r²SCAN+rVV10 predicts that the reaction Zn-O + NH3 → Zn-NH2 + H-O of one molecule with one Zn-O bond in glassy InGaZnO4 (at one 1.97 Å bond picked as typical, with the attacked Zn bonded to 5 O, and the leaving O to 1 Zn and 3 In at angles of 92°, 115° and 139° to the bond, before the molecule comes) (remark: a learned potential made the glass) has a Bader charge of the attacked Zn of 1.34 e and a Bader charge of the leaving O of -1.27 e.